First-principles data

Crystal & Case & Method & Remark & Result \\
\hline
O-atom transfer RhCl₃(g) + N₂O(g) → RhOCl₃(g) + N₂(g) & - & PBE0-D3(BJ)//ωB97X-D3(BJ) & the same calculation in ωB97M-V missed its lab check on activation energies; a ground state's spin is unsure & enthalpy of the singlet transition state relative to the separated reactants at 298 K 108.5 kJ/mol \\
amorphous multicomponent oxide with In, Ga and Zn cations in a mole ratio of 1:3:2 & O atom (bonded to 2 Ga and 1 Zn at 1.84 to 1.97 Å) (the higher in coupling of 2 such), quenched sample no. 3, free of defects & HSE06 on r2SCAN geometries & such values missed their lab check; a learned potential made the glass & oxygen-17 quadrupolar coupling C_Q 4.52 MHz \\
amorphous Ga-Zn oxide (Ga:Zn = 1:2) & Zn atom (bonded to 4 O; 3.92 Å from the defect) at an O vacancy holding two H (charge 0; as two H on metals; the missing O was bonded to 2 Ga and 1 Zn; nearest metals Ga at 1.8 Å, Zn at 2.0 Å, Zn at 2.5 Å, Zn at 2.6 Å and Zn at 3.5 Å) & LAK on r2SCAN geometries & such values missed their lab check; a learned potential made the glass; includes a lasting rearrangement of the glass; the sign means little, as η is near 1 & QCC C_Q for Zn-67 -22.4 MHz \\
halite-type AlN with scandium replacing 16.7% of the host cations & unstressed, disorder represented by a single Al$_{40}$Sc$_8$N$_{48}$ quasirandom cell & HSE06 on r2SCAN+rVV10 geometries & this method missed its lab check & calculated band gap E$_g$ (counting any defect levels) 3.45 eV \\